First-principles data

LiAlH4 (P2_12_12) by DFT-HSE06 -> computed electronic band gap 4.3 eV
ZnSeF6 (R-3) by r2SCAN+rVV10 -> formation enthalpy -2.0 eV per atom
Ba2CuCoN2 (Fmmm) by DFT-r2SCAN -> atomic volume 20 Å³/atom
CrGa4Ge (C2) by DFT-r2SCAN -> formation enthalpy 0.0 eV per atom